DFT results

Crystal; Case; Functional; Remark; Result
acetylacetone (enol) adsorbed on bare bixbyite Y2O3(111); coverage 0.52 per nm², intact; ωB97M-V//r²SCAN+rVV10; at best metastable, as a reacted form is lower in r2SCAN+rVV10; energy of adsorption, negative when adsorption is favorable -2.64 eV
SiO adsorbed on Ru(10-15); -; optB88-vdW//rev-vdW-DF2; the same calculation in rev-vdW-DF2 missed its lab check; "Ead (negative = bound) -4.00 eV; formation energy E_f with respect to gaseous H2O, SiH4 and H2 -2.78 eV"
atomic F adsorbed on Si(111), with one H on each top Si atom; coverage 0.87 per nm²; ωB97M-V//r²SCAN+rVV10; "not checked against measurements; a bond of the surface opens"; "energy of adsorption, negative when adsorption is favorable -3.17 eV; adsorption energy using one-half the total energy of free F2 as the zero -2.35 eV"
Al(N(CH3)2)F2 adsorbed on Al/Co-terminated CoAl(110); -; rev-vdW-DF2; this method missed its lab check; "Ead (negative = bound) -2.23 eV; formation energy (reference states: Al(s), CH4(g), NH3(g), HF(g), H2(g)) -3.22 eV"
F adatom on Ir(111) precovered with 2.9 I atoms per nm²; 1.03 nm² cell; optB88-vdW//rev-vdW-DF2; the same calculation in rev-vdW-DF2 missed its lab check on clean surfaces; "Ead (negative = bound) -3.87 eV; adsorption energy penalty vs. the clean surface (positive = weaker binding) -0.25 eV"
AsH3 adsorbed on bare monoclinic ZrO2(-111); coverage 0.75 per nm², intact; rev-vdW-DF2//r²SCAN+rVV10; not checked against measurements; energy of adsorption, negative when adsorption is favorable -0.50 eV
CH2NH adsorbed on Si-terminated NiSi2(111); -; optB88-vdW//rev-vdW-DF2; the same calculation in rev-vdW-DF2 missed its lab check; "Ead (negative = bound) -1.45 eV; formation energy E_f with respect to gaseous CH4, NH3 and H2 0.90 eV"
HfCl4 adsorbed on a free monolayer of MoSe2; coverage 0.66 per nm², intact; r²SCAN+rVV10; not checked against measurements; energy of adsorption, negative when adsorption is favorable -0.45 eV
surface-bound CH2NH on silicon-terminated tetragonal MoSi2(112); -; rev-vdW-DF2; this method missed its lab check; "Ead (negative = bound) -1.76 eV; formation energy E_f with respect to gaseous CH4, NH3 and H2 0.65 eV"
H2O on low-cristobalite SiO2(101) with OSiMe3 and OH densities of 2.4 and 2.4 per nm², respectively; coverage 0.61 per nm², intact; r²SCAN+rVV10; "not checked against measurements; one of several forms of this termination"; energy of adsorption, negative when adsorption is favorable -0.82 eV
H2 on clean NiSi(010) (Pnma setting, b the shortest axis); coverage 0.89 per nm², intact; r²SCAN+rVV10; "not checked against measurements; the thin slab distorts; the surface is metastable, as it has a lower form"; energy of adsorption, negative when adsorption is favorable -0.33 eV
atomic Br adsorbed on Si-terminated C54-TiSi2(111); -; rev-vdW-DF2; this method missed its lab check; "Ead (negative = bound) -2.87 eV; ΔE_form (ref. HBr(g) and H2(g)) -1.18 eV"
ZrCl4 adsorbed on β-Si3N4(0001) with 6.0 F and 6.0 NH per nm²; coverage 0.67 per nm², intact; r²SCAN+rVV10; not checked against measurements; energy of adsorption, negative when adsorption is favorable -0.68 eV
benzene adsorbed on bare Mo(110); coverage 0.89 per nm², intact; vdW-DF2; the same calculation in r2SCAN+rVV10 missed its lab check; energy of adsorption, negative when adsorption is favorable -0.87 eV
TiF4 adsorbed on Si0.5Ge0.5(100)-(2×1), with one H on each dimer atom; coverage 0.82 per nm², intact; r²SCAN+rVV10; "not checked against measurements; one random arrangement of the alloy"; energy of adsorption, negative when adsorption is favorable -0.38 eV
CHF3 adsorbed on bare Cu(111); coverage 1.14 per nm², intact; rev-vdW-DF2; the same calculation in r2SCAN+rVV10 missed its lab check; energy of adsorption, negative when adsorption is favorable -0.15 eV
3-hexyne adsorbed on bare Cu2O(111); coverage 0.81 per nm², intact; r²SCAN+rVV10; "the surface is metastable, as it has a lower form; a bond of the surface opens"; energy of adsorption, negative when adsorption is favorable -1.96 eV
methyl alcohol adsorbed on an uncovered aluminum (111) surface; coverage 0.91 per nm², intact; vdW-DF2; the same calculation in r2SCAN+rVV10 missed its lab check; energy of adsorption, negative when adsorption is favorable -0.37 eV
SiMe3(OMe) adsorbed on fluorinated α-Al2O3(0001), with 15.3 bridging F per nm²; coverage 0.73 per nm², intact; RPBE-D3//r²SCAN+rVV10; not checked against measurements; energy of adsorption, negative when adsorption is favorable -0.42 eV
CH3 on Si-terminated TiSi(210) (b < c < a setting); -; optB88-vdW//rev-vdW-DF2; the same calculation in rev-vdW-DF2 missed its lab check; "Ead (negative = bound) -1.98 eV; ΔE_form (ref. CH4(g) and H2(g)) 0.43 eV"
HCl on the bare InP(110) surface; coverage 0.68 per nm², intact; HSE06-D3//r²SCAN+rVV10; "the same calculation in r2SCAN+rVV10 missed its lab check; at best metastable, as a reacted form is lower in r2SCAN+rVV10"; energy of adsorption, negative when adsorption is favorable -0.38 eV
GaCl3 on clean anatase TiO2(101); coverage 0.86 per nm², intact; r²SCAN+rVV10; "not checked against measurements; counts from the monomer, though the vapour can be largely dimers"; energy of adsorption, negative when adsorption is favorable -2.23 eV
ClF3 adsorbed on amorphous HfO2 with 6.7 OH per nm²; coverage 0.84 per nm², intact; ωB97M-V//r²SCAN+rVV10; "not checked against measurements; one small patch, and a learned potential made the glass; at best metastable, as a reacted form is lower in r2SCAN+rVV10"; energy of adsorption, negative when adsorption is favorable -0.91 eV
adsorption structure of NO on bare, non-hydroxylated β-Ga2O3(010); coverage 0.73 per nm², intact; HSE06-D3//r²SCAN+rVV10; "not checked against measurements; the surface is metastable, as it has a lower form; a bond of the surface opens"; energy of adsorption, negative when adsorption is favorable -0.76 eV